Computed values

| Compound | Space group | System | Theory | Result | expt. |
|---|---|---|---|---|---|
| Rh2O3(II)-type Fe₂O₃ | Pbcn | biaxially strained by -1.5% in the (100) plane | DFT (r2SCAN) | theoretical band-gap energy 0.22 eV | Fe2O3 (α): band gap = 2.2 eV (n-type) |
| MoSeTe | P-3m1 | - | TM | theoretical minimum direct band gap 0.492 eV | - |